Computed values

We ran DFT (LDA) on CsNaLiF3 (space group I4mm) (remark: doubtful: it includes the strain energy of another functional's geometry) and found that its enthalpy of mixing ΔH_mix from the Immm end members CsNa2F3 and CsLi2F3 is 12.39 meV per atom.
When intermetallic Ti3ZnIn2 (space group P4/mmm) is calculated with PET-OMat-S (machine-learned potential), the frequency of the highest optical mode at Γ in the computed cell is 256.1 cm^-1.